Simulation summary

r2SCAN gives Pt2BaSi in Pnma a plasma frequency of 2.23 eV, a rms Fermi velocity of 4.06 ×10⁵ m/s, a resistivity times mean free path of 42.8 ×10⁻¹⁶ Ω m², a lowest plasma frequency of 1.75 eV, a highest plasma frequency of 2.98 eV and a resistivity times mean free path along best axis of 25.7 ×10⁻¹⁶ Ω m².
r2SCAN predicts that Ag3Sc2Y in P4/mmm has a plasma frequency of 4.73 eV, a rms Fermi velocity of 5.23 ×10⁵ m/s, a resistivity times mean free path of 12.2 ×10⁻¹⁶ Ω m², a lowest plasma frequency of 4.02 eV, a highest plasma frequency of 5.05 eV and a resistivity times mean free path along best axis of 10.5 ×10⁻¹⁶ Ω m².
r2SCAN predicts that Co2Nb3Si in Fd-3m has a plasma frequency of 1.74 eV, a rms Fermi velocity of 1.51 ×10⁵ m/s, a resistivity times mean free path of 27.1 ×10⁻¹⁶ Ω m² and a spin polarisation of current of 24 %.
r2SCAN predicts that Ni4Ca4Ge3 in Cmcm has a plasma frequency of 3.41 eV, a rms Fermi velocity of 4.62 ×10⁵ m/s, a resistivity times mean free path of 21.7 ×10⁻¹⁶ Ω m², a lowest plasma frequency of 0.90 eV, a highest plasma frequency of 4.98 eV and a resistivity times mean free path along best axis of 11.2 ×10⁻¹⁶ Ω m².
r2SCAN predicts that ZrSc2YAs4 in P2/m has a plasma frequency of 3.92 eV, a rms Fermi velocity of 7.35 ×10⁵ m/s, a resistivity times mean free path of 23.7 ×10⁻¹⁶ Ω m², a lowest plasma frequency of 3.87 eV, a highest plasma frequency of 3.96 eV and a resistivity times mean free path along best axis of 23.4 ×10⁻¹⁶ Ω m².
r2SCAN gives Ti3CrTe6 in R-3 a plasma frequency of 1.40 eV, a rms Fermi velocity of 1.81 ×10⁵ m/s, a resistivity times mean free path of 49.0 ×10⁻¹⁶ Ω m², a lowest plasma frequency of 0.95 eV, a highest plasma frequency of 1.58 eV and a resistivity times mean free path along best axis of 38.8 ×10⁻¹⁶ Ω m².
r2SCAN gives In3ScLa4 in I4/mmm a plasma frequency of 2.46 eV, a rms Fermi velocity of 2.93 ×10⁵ m/s, a resistivity times mean free path of 26.6 ×10⁻¹⁶ Ω m², a lowest plasma frequency of 1.23 eV, a highest plasma frequency of 2.89 eV and a resistivity times mean free path along best axis of 20.0 ×10⁻¹⁶ Ω m².
r2SCAN predicts that Sn5PdCa3 in P-62m has a plasma frequency of 4.25 eV, a rms Fermi velocity of 6.97 ×10⁵ m/s, a resistivity times mean free path of 20.2 ×10⁻¹⁶ Ω m², a lowest plasma frequency of 3.59 eV, a highest plasma frequency of 4.54 eV and a resistivity times mean free path along best axis of 18.4 ×10⁻¹⁶ Ω m².
r2SCAN gives LaCe2Pd4Si4 in Immm a plasma frequency of 3.00 eV, a rms Fermi velocity of 3.12 ×10⁵ m/s, a resistivity times mean free path of 19.0 ×10⁻¹⁶ Ω m², a lowest plasma frequency of 1.96 eV, a highest plasma frequency of 3.54 eV and a resistivity times mean free path along best axis of 13.0 ×10⁻¹⁶ Ω m².
r2SCAN predicts that Pd7MgSb2As2 in I4/mmm has a plasma frequency of 4.21 eV, a rms Fermi velocity of 5.54 ×10⁵ m/s, a resistivity times mean free path of 17.0 ×10⁻¹⁶ Ω m², a lowest plasma frequency of 3.29 eV, a highest plasma frequency of 4.59 eV and a resistivity times mean free path along best axis of 14.6 ×10⁻¹⁶ Ω m².
r2SCAN predicts that InAg2Ba4 in R-3m has a plasma frequency of 2.41 eV, a rms Fermi velocity of 3.80 ×10⁵ m/s, a resistivity times mean free path of 33.2 ×10⁻¹⁶ Ω m², a lowest plasma frequency of 2.39 eV, a highest plasma frequency of 2.45 eV and a resistivity times mean free path along best axis of 33.0 ×10⁻¹⁶ Ω m².
r2SCAN predicts that La6NiAl2 in P-62m has a plasma frequency of 2.30 eV, a rms Fermi velocity of 2.68 ×10⁵ m/s, a resistivity times mean free path of 26.5 ×10⁻¹⁶ Ω m², a lowest plasma frequency of 1.85 eV, a highest plasma frequency of 3.01 eV and a resistivity times mean free path along best axis of 16.5 ×10⁻¹⁶ Ω m².
r2SCAN+rVV10 predicts that Ag3BaS3 in P63/m has a plasma frequency of 2.07 eV, a rms Fermi velocity of 3.20 ×10⁵ m/s, a resistivity times mean free path of 39.0 ×10⁻¹⁶ Ω m², a lowest plasma frequency of 1.03 eV, a highest plasma frequency of 3.28 eV and a resistivity times mean free path along best axis of 16.5 ×10⁻¹⁶ Ω m².
r2SCAN predicts that Ru5ScY2B2 in P4/mbm has a plasma frequency of 3.64 eV, a rms Fermi velocity of 2.95 ×10⁵ m/s, a resistivity times mean free path of 13.5 ×10⁻¹⁶ Ω m², a lowest plasma frequency of 2.57 eV, a highest plasma frequency of 5.15 eV and a resistivity times mean free path along best axis of 7.68 ×10⁻¹⁶ Ω m².
r2SCAN gives FeCrVSi in F-43m a plasma frequency of 2.86 eV, a rms Fermi velocity of 2.60 ×10⁵ m/s, a resistivity times mean free path of 17.2 ×10⁻¹⁶ Ω m² and a spin polarisation of current of -100 %.
r2SCAN gives NiVTa in Imma a plasma frequency of 3.25 eV, a rms Fermi velocity of 2.29 ×10⁵ m/s, a resistivity times mean free path of 11.7 ×10⁻¹⁶ Ω m², a lowest plasma frequency of 2.76 eV, a highest plasma frequency of 3.53 eV and a resistivity times mean free path along best axis of 9.71 ×10⁻¹⁶ Ω m².
r2SCAN predicts that PdSc2Se in Cmcm has a plasma frequency of 3.49 eV, a rms Fermi velocity of 3.73 ×10⁵ m/s, a resistivity times mean free path of 16.9 ×10⁻¹⁶ Ω m², a lowest plasma frequency of 1.91 eV, a highest plasma frequency of 4.15 eV and a resistivity times mean free path along best axis of 12.6 ×10⁻¹⁶ Ω m².
r2SCAN+rVV10 gives CuTa4S8 in P-1 a plasma frequency of 2.29 eV, a rms Fermi velocity of 3.01 ×10⁵ m/s, a resistivity times mean free path of 29.0 ×10⁻¹⁶ Ω m², a lowest plasma frequency of 0.72 eV, a highest plasma frequency of 3.27 eV and a resistivity times mean free path along best axis of 14.2 ×10⁻¹⁶ Ω m².
r2SCAN gives GaRu4Ta3 in P4/mmm a plasma frequency of 4.00 eV, a rms Fermi velocity of 3.45 ×10⁵ m/s, a resistivity times mean free path of 11.5 ×10⁻¹⁶ Ω m², a lowest plasma frequency of 3.94 eV, a highest plasma frequency of 4.10 eV and a resistivity times mean free path along best axis of 9.87 ×10⁻¹⁶ Ω m².
r2SCAN gives In3Au3Y2Ca in Amm2 a plasma frequency of 3.76 eV, a rms Fermi velocity of 5.15 ×10⁵ m/s, a resistivity times mean free path of 19.6 ×10⁻¹⁶ Ω m², a lowest plasma frequency of 2.69 eV, a highest plasma frequency of 5.21 eV and a resistivity times mean free path along best axis of 10.5 ×10⁻¹⁶ Ω m².
r2SCAN predicts that BiSn2Mg8 in C2/m has a plasma frequency of 4.57 eV, a rms Fermi velocity of 8.07 ×10⁵ m/s, a resistivity times mean free path of 20.2 ×10⁻¹⁶ Ω m², a lowest plasma frequency of 4.06 eV, a highest plasma frequency of 4.99 eV and a resistivity times mean free path along best axis of 17.1 ×10⁻¹⁶ Ω m².
r2SCAN predicts that Ru4ZrSc5 in P4/mmm has a plasma frequency of 4.81 eV, a rms Fermi velocity of 4.83 ×10⁵ m/s, a resistivity times mean free path of 11.2 ×10⁻¹⁶ Ω m², a lowest plasma frequency of 3.44 eV, a highest plasma frequency of 5.36 eV and a resistivity times mean free path along best axis of 9.42 ×10⁻¹⁶ Ω m².
r2SCAN predicts that InBaLi in I4/mmm has a plasma frequency of 2.13 eV, a rms Fermi velocity of 3.40 ×10⁵ m/s, a resistivity times mean free path of 42.6 ×10⁻¹⁶ Ω m², a lowest plasma frequency of 0.71 eV, a highest plasma frequency of 2.56 eV and a resistivity times mean free path along best axis of 29.8 ×10⁻¹⁶ Ω m².
r2SCAN gives Ga3AuPd2Mg3 in P-62m a plasma frequency of 5.36 eV, a rms Fermi velocity of 8.08 ×10⁵ m/s, a resistivity times mean free path of 15.6 ×10⁻¹⁶ Ω m², a lowest plasma frequency of 4.59 eV, a highest plasma frequency of 5.70 eV and a resistivity times mean free path along best axis of 14.8 ×10⁻¹⁶ Ω m².
r2SCAN gives Ir4NiY2P3 in P-4m2 a plasma frequency of 2.12 eV, a rms Fermi velocity of 3.23 ×10⁵ m/s, a resistivity times mean free path of 37.7 ×10⁻¹⁶ Ω m², a lowest plasma frequency of 1.14 eV, a highest plasma frequency of 2.46 eV and a resistivity times mean free path along best axis of 28.1 ×10⁻¹⁶ Ω m².
r2SCAN predicts that TiTaPd4 in P4/mmm has a plasma frequency of 3.99 eV, a rms Fermi velocity of 5.38 ×10⁵ m/s, a resistivity times mean free path of 17.3 ×10⁻¹⁶ Ω m², a lowest plasma frequency of 3.27 eV, a highest plasma frequency of 4.30 eV and a resistivity times mean free path along best axis of 14.7 ×10⁻¹⁶ Ω m².
r2SCAN predicts that La3RuPt in Pnma has a plasma frequency of 2.55 eV, a rms Fermi velocity of 3.13 ×10⁵ m/s, a resistivity times mean free path of 25.3 ×10⁻¹⁶ Ω m², a lowest plasma frequency of 2.15 eV, a highest plasma frequency of 3.08 eV and a resistivity times mean free path along best axis of 17.9 ×10⁻¹⁶ Ω m².
r2SCAN+rVV10 gives SnIrCa in P4/nmm a plasma frequency of 3.39 eV, a rms Fermi velocity of 4.67 ×10⁵ m/s, a resistivity times mean free path of 20.4 ×10⁻¹⁶ Ω m², a lowest plasma frequency of 2.90 eV, a highest plasma frequency of 3.61 eV and a resistivity times mean free path along best axis of 17.9 ×10⁻¹⁶ Ω m².
r2SCAN predicts that Co2CaSiB in I4mm has a plasma frequency of 3.95 eV, a rms Fermi velocity of 4.42 ×10⁵ m/s, a resistivity times mean free path of 14.1 ×10⁻¹⁶ Ω m², a lowest plasma frequency of 3.51 eV, a highest plasma frequency of 4.71 eV and a resistivity times mean free path along best axis of 10.4 ×10⁻¹⁶ Ω m².
r2SCAN gives RhAg2CaF8 in P2/m a plasma frequency of 0.71 eV, a rms Fermi velocity of 0.98 ×10⁵ m/s, a resistivity times mean free path of 111 ×10⁻¹⁶ Ω m², a lowest plasma frequency of 0.43 eV, a highest plasma frequency of 0.97 eV and a resistivity times mean free path along best axis of 72.8 ×10⁻¹⁶ Ω m².
r2SCAN predicts that Rh4Mn3Sc in Im-3m has a plasma frequency of 4.90 eV, a rms Fermi velocity of 4.52 ×10⁵ m/s, a resistivity times mean free path of 10.3 ×10⁻¹⁶ Ω m² and a spin polarisation of current of 6 %.
r2SCAN predicts that Rh9MnMg2 in P4/mmm has a plasma frequency of 4.98 eV, a rms Fermi velocity of 3.65 ×10⁵ m/s, a resistivity times mean free path of 8.33 ×10⁻¹⁶ Ω m², a lowest plasma frequency of 4.43 eV, a highest plasma frequency of 5.23 eV and a resistivity times mean free path along best axis of 7.56 ×10⁻¹⁶ Ω m².